hexagonal Zr5Sn3C (P6_3/mcm, hexagonal)
functional: r2SCAN
real permittivity ε′ at 633 nm: 8.3
optical dielectric constant (imaginary part, 633 nm): 18

monoclinic InIrO4 (P2_1/c, monoclinic)
functional: r2SCAN
average In Bader charge: 2.00 e
average Ir Bader charge: 2.10 e
average O Bader charge: -1.03 e

Pt3Ge4 (C2/m)
functional: r2SCAN
N(E_F) including spin-orbit coupling: 0.30 per eV per atom

trigonal ScZr3Al8 (P3m1, trigonal)
functional: r2SCAN
density of states at the Fermi energy: 0.45 per eV per atom

monoclinic Cs3Ru2As3 (P2_1/m, monoclinic)
functional: r2SCAN+rVV10
electron occupation of the 5p subshell per cesium atom: 5.9
cesium 5p band centre (filled states only, Fermi level at zero): -10.34 eV
electron occupation of the 4d subshell per ruthenium atom: 7.4
ruthenium 4d band centre (filled states only, Fermi level at zero): -2.61 eV
electron occupation of the 4s subshell per arsenic atom: 1.7
arsenic 4s band centre (filled states only, Fermi level at zero): -11.16 eV

Ba2Zn2SnAs4 (C2/m)
functional: r2SCAN+rVV10
intensity reflection coefficient at 450 nm: 45 %
intensity reflection coefficient at 550 nm: 40 %
intensity reflection coefficient at 633 nm: 43 %
intensity reflection coefficient at 650 nm: 44 %

trigonal LaYNi2P2 (P-3m1, trigonal)
functional: r2SCAN
density of states at the Fermi energy: 0.45 per eV per atom

triclinic Tl6RuF12 (P-1, triclinic)
functional: r2SCAN
on-site magnetic moment m_Ru: 1.13 μ_B